Computed values

Crystal, Symmetry, System, Theory, Work function [eV]
Zr2PdGa, P4/mmm, "(110) surface, 4.3 Å film", r2SCAN+SOC, 3.7
intermetallic Sr₂PdAg, -, "film with its surfaces parallel to the (110) planes, about 13 Å thick, with Au for the outermost Ag", DFT-PBEsol, 2.6